Crystal, Space group, Functional, Net moment [μB/atom]
BaGeSe2, "Cc, #9", r2SCAN+rVV10, 0.00